Within r2SCAN, Fe₃Pd₂Pt (space group Cmmm) is found to have a largest atomic magnetic moment of 3.29 μB, a magnetisation μ_0M of 1.50 T, an unsigned degree of spin polarisation at E_F of 60 % and an energy by which FM order is favored over the best competing order of 68 meV per magnetic atom.

Within r2SCAN+U, CrMoO₃ (space group R3c) is found to have a largest atomic magnetic moment of 2.36 μB, a magnetisation μ_0M of 0.00 T and an energy by which FM order is favored over the best competing order of -87 meV per magnetic atom.

Within r2SCAN, FeCo₄Al (space group C2/m) is found to have a largest atomic magnetic moment of 2.99 μB, a magnetisation μ_0M of 1.64 T, an unsigned degree of spin polarisation at E_F of 60 % and an energy by which FM order is favored over the best competing order of 59 meV per magnetic atom.

Bi₂FePdO₆ (space group P2₁/c) was studied in r2SCAN+U+rVV10, where its largest atomic magnetic moment equals 3.85 μB, its magnetisation μ_0M equals 0.00 T and its energy by which FM order is favored over the best competing order equals -5 meV per magnetic atom.

Experimentally, MnGeO3 (orthopyroxene (enstatite type), Pbca) has an ordered moment of 4.37 μB (for Mn, 1.1 K, first Mn sublattice, neutron diffraction). MnGeO3 (space group P63/mmc) was studied in r2SCAN, where its largest atomic magnetic moment equals 4.25 μB, its magnetisation μ_0M equals 0.00 T and its energy by which FM order is favored over the best competing order equals -7 meV per magnetic atom.

Within r2SCAN+U, FeTiSiO5 (space group Cc) is found to have a largest atomic magnetic moment of 3.52 μB, a magnetisation μ_0M of 0.00 T and an energy by which FM order is favored over the best competing order of -8 meV per magnetic atom.

Within r2SCAN, V₁₁Mn₈Al₅ (space group P4/mmm) is found to have a largest atomic magnetic moment of 3.20 μB, a magnetisation μ_0M of 0.43 T and an unsigned degree of spin polarisation at E_F of 11 %.

Within r2SCAN, LuFe₆Ga₆ (space group Immm) is found to have a largest atomic magnetic moment of 2.43 μB, a magnetisation μ_0M of 0.83 T, an unsigned degree of spin polarisation at E_F of 52 % and an energy by which FM order is favored over the best competing order of 7 meV per magnetic atom.

Within r2SCAN+rVV10, MnGeS₃ (space group C2) is found to have a largest atomic magnetic moment of 4.28 μB, a magnetisation μ_0M of 0.00 T and an energy by which FM order is favored over the best competing order of -83 meV per magnetic atom.

NbSbSe₄ (space group P6̄m2) was studied in r2SCAN+rVV10 (remark: the magnetic order is undecided), where its largest atomic magnetic moment equals 0.58 μB, its magnetisation μ_0M equals 0.07 T, its unsigned degree of spin polarisation at E_F equals 17 % and its energy by which FM order is favored over the best competing order equals 0.0 meV per magnetic atom.

Within HSE06, AlV₂O₄ (space group I4̄m2) is found to have a largest atomic magnetic moment of 1.80 μB, a magnetisation μ_0M of 0.00 T and an energy by which FM order is favored over the best competing order of -217 meV per magnetic atom.

Cu₂ZrO₄ (space group P1̄) was studied in r2SCAN, where its largest atomic magnetic moment equals 0.60 μB, its magnetisation μ_0M equals 0.00 T and its energy by which FM order is favored over the best competing order equals -36 meV per magnetic atom.